formula; symmetry; system; theory; remark; result
alpha-PbO2; Pbcn; -; r2SCAN; with most of the surface rearranged; "area-weighted mean surface energy from the Wulff construction 0.92 J m⁻²; Wulff area ratio A_{hkl}/A_total for the dominant form 38 %; degree of flatness of the equilibrium particle shape 1.14; equilibrium crystal shape (ECS) elongation 1.12; equilibrium morphology sphericity 0.92; formation energy of a 5-nanometer particle -0.860 eV atom⁻¹"
MgAs2O5; P-1; -; r2SCAN; -; "area-weighted mean surface energy from the Wulff construction 0.57 J m⁻²; Wulff area ratio A_{hkl}/A_total for the dominant form 24 %; degree of flatness of the equilibrium particle shape 1.01; equilibrium crystal shape (ECS) elongation 1.88; equilibrium morphology sphericity 0.85; formation energy of a 5-nanometer particle -1.689 eV atom⁻¹"
ThRu3; Cmcm; -; r2SCAN; -; "area-weighted mean surface energy from the Wulff construction 1.47 J m⁻²; Wulff area ratio A_{hkl}/A_total for the dominant form 41 %; degree of flatness of the equilibrium particle shape 1.83; equilibrium crystal shape (ECS) elongation 1.04; equilibrium morphology sphericity 0.86; formation energy of a 5-nanometer particle 0.101 eV atom⁻¹"
RbY3(CN2)5; P21/m; -; r2SCAN; -; "area-weighted mean surface energy from the Wulff construction 0.35 J m⁻²; Wulff area ratio A_{hkl}/A_total for the dominant form 64 %; degree of flatness of the equilibrium particle shape 2.81; equilibrium crystal shape (ECS) elongation 1.88; formation energy of a 5-nanometer particle -0.819 eV atom⁻¹"
CsRbNi12In14; R3m; -; r2SCAN+rVV10; -; "area-weighted mean surface energy from the Wulff construction 0.31 J m⁻²; Wulff area ratio A_{hkl}/A_total for the dominant form 83 %; degree of flatness of the equilibrium particle shape 8.98; equilibrium crystal shape (ECS) elongation 1; equilibrium morphology sphericity 0.46"
Li5V4B10F2; R-3m; -; r2SCAN; -; "area-weighted mean surface energy from the Wulff construction 1.17 J m⁻²; Wulff area ratio A_{hkl}/A_total for the dominant form 60 %; degree of flatness of the equilibrium particle shape 3.39; equilibrium crystal shape (ECS) elongation 1; formation energy of a 5-nanometer particle -0.959 eV atom⁻¹"
CaLa2O2; I4/mmm; -; PBEsol; -; "area-weighted mean surface energy from the Wulff construction 0.55 J m⁻²; degree of flatness of the equilibrium particle shape 1.26; equilibrium crystal shape (ECS) elongation 1; equilibrium morphology sphericity 0.92; formation energy of a 5-nanometer particle -2.117 eV atom⁻¹"
Na2YIr4Si4; I4/mmm; -; r2SCAN; -; "area-weighted mean surface energy from the Wulff construction 0.63 J m⁻²; Wulff area ratio A_{hkl}/A_total for the dominant form 69 %; degree of flatness of the equilibrium particle shape 4.64; equilibrium crystal shape (ECS) elongation 1; equilibrium morphology sphericity 0.64; formation energy of a 5-nanometer particle -0.666 eV atom⁻¹"
NdRuSi; P4/nmm; face: (0 0 1); r2SCAN+rVV10; -; "area-weighted mean surface energy from the Wulff construction 1.28 J m⁻²; Wulff area ratio A_{hkl}/A_total for the dominant form 47 %; degree of flatness of the equilibrium particle shape 2.31; equilibrium crystal shape (ECS) elongation 1; equilibrium morphology sphericity 0.83; formation energy of a 5-nanometer particle -0.593 eV atom⁻¹"
Rh; R3m; -; r2SCAN; -; "area-weighted mean surface energy from the Wulff construction 1.81 J m⁻²; Wulff area ratio A_{hkl}/A_total for the dominant form 41 %; degree of flatness of the equilibrium particle shape 1.78; equilibrium crystal shape (ECS) elongation 1; formation energy of a 5-nanometer particle 0.311 eV atom⁻¹"
CsBi6Hf15N12; P-31m; -; PBEsol; -; "area-weighted mean surface energy from the Wulff construction 0.44 J m⁻²; Wulff area ratio A_{hkl}/A_total for the dominant form 73 %; degree of flatness of the equilibrium particle shape 5.33; equilibrium crystal shape (ECS) elongation 1; equilibrium morphology sphericity 0.58; formation energy of a 5-nanometer particle -1.274 eV atom⁻¹"
KZr2SbTe2; P-3m1; -; r2SCAN+rVV10; -; "area-weighted mean surface energy from the Wulff construction 0.48 J m⁻²; degree of flatness of the equilibrium particle shape 1.06; equilibrium crystal shape (ECS) elongation 1; equilibrium morphology sphericity 0.84; formation energy of a 5-nanometer particle -0.918 eV atom⁻¹"
Tl2Pb2Te3; R-3m; -; r2SCAN+rVV10; -; "area-weighted mean surface energy from the Wulff construction 0.32 J m⁻²; Wulff area ratio A_{hkl}/A_total for the dominant form 34 %; degree of flatness of the equilibrium particle shape 1.4; equilibrium crystal shape (ECS) elongation 1; equilibrium morphology sphericity 0.90; formation energy of a 5-nanometer particle -0.325 eV atom⁻¹"
Ir; C2/m; -; r2SCAN; -; "area-weighted mean surface energy from the Wulff construction 2.07 J m⁻²; Wulff area ratio A_{hkl}/A_total for the dominant form 46 %; degree of flatness of the equilibrium particle shape 1.81; equilibrium crystal shape (ECS) elongation 1.07"
Ba2Ir9Al9; P4/nmm; -; r2SCAN+rVV10; -; "area-weighted mean surface energy from the Wulff construction 0.66 J m⁻²; Wulff area ratio A_{hkl}/A_total for the dominant form 77 %; degree of flatness of the equilibrium particle shape 6.4; equilibrium morphology sphericity 0.55; formation energy of a 5-nanometer particle -0.736 eV atom⁻¹"
CaFe2Ni3; P6/mmm; -; r2SCAN; -; "area-weighted mean surface energy from the Wulff construction 1.82 J m⁻²; Wulff area ratio A_{hkl}/A_total for the dominant form 29 %; degree of flatness of the equilibrium particle shape 1; equilibrium crystal shape (ECS) elongation 1.16; equilibrium morphology sphericity 0.97; formation energy of a 5-nanometer particle 0.124 eV atom⁻¹"
In2Se5; C2/c; -; r2SCAN+rVV10; -; "area-weighted mean surface energy from the Wulff construction 0.23 J m⁻²; Wulff area ratio A_{hkl}/A_total for the dominant form 41 %; degree of flatness of the equilibrium particle shape 2.01; equilibrium crystal shape (ECS) elongation 1.43; equilibrium morphology sphericity 0.74; formation energy of a 5-nanometer particle -0.390 eV atom⁻¹"
Ag2Ge13O24; P21/c; -; r2SCAN; -; "area-weighted mean surface energy from the Wulff construction 0.44 J m⁻²; Wulff area ratio A_{hkl}/A_total for the dominant form 74 %; degree of flatness of the equilibrium particle shape 4.63; equilibrium crystal shape (ECS) elongation 1.26; equilibrium morphology sphericity 0.59; formation energy of a 5-nanometer particle -1.582 eV atom⁻¹"
Hg2Sc6N3S2; P-3m1; -; r2SCAN; -; "area-weighted mean surface energy from the Wulff construction 1.05 J m⁻²; degree of flatness of the equilibrium particle shape 1.12; equilibrium crystal shape (ECS) elongation 1; equilibrium morphology sphericity 0.87; formation energy of a 5-nanometer particle -1.556 eV atom⁻¹"
V4C2H; P-3m1; -; r2SCAN; -; "area-weighted mean surface energy from the Wulff construction 1.61 J m⁻²; Wulff area ratio A_{hkl}/A_total for the dominant form 57 %; degree of flatness of the equilibrium particle shape 2.77; equilibrium crystal shape (ECS) elongation 1; equilibrium morphology sphericity 0.72; formation energy of a 5-nanometer particle -0.362 eV atom⁻¹"
Hf2Te; C2/m; -; r2SCAN; -; "area-weighted mean surface energy from the Wulff construction 0.45 J m⁻²; Wulff area ratio A_{hkl}/A_total for the dominant form 53 %; degree of flatness of the equilibrium particle shape 3.6; equilibrium crystal shape (ECS) elongation 1.42; formation energy of a 5-nanometer particle -0.406 eV atom⁻¹"
LiZr3Au2N; Fd-3m; -; r2SCAN; -; "area-weighted mean surface energy from the Wulff construction 1.42 J m⁻²; Wulff area ratio A_{hkl}/A_total for the dominant form 69 %; degree of flatness of the equilibrium particle shape 1; equilibrium crystal shape (ECS) elongation 1; equilibrium morphology sphericity 0.93; formation energy of a 5-nanometer particle -0.746 eV atom⁻¹"
PrRuSi; P4/nmm; face: (0 0 1); PBEsol; -; "area-weighted mean surface energy from the Wulff construction 1.10 J m⁻²; Wulff area ratio A_{hkl}/A_total for the dominant form 52 %; degree of flatness of the equilibrium particle shape 2.62; equilibrium crystal shape (ECS) elongation 1; equilibrium morphology sphericity 0.79; formation energy of a 5-nanometer particle -0.558 eV atom⁻¹"
CsK2SnBS5; P-1; -; r2SCAN+rVV10; -; "area-weighted mean surface energy from the Wulff construction 0.24 J m⁻²; Wulff area ratio A_{hkl}/A_total for the dominant form 32 %; degree of flatness of the equilibrium particle shape 1.27; equilibrium crystal shape (ECS) elongation 1.11; equilibrium morphology sphericity 0.88; formation energy of a 5-nanometer particle -1.012 eV atom⁻¹"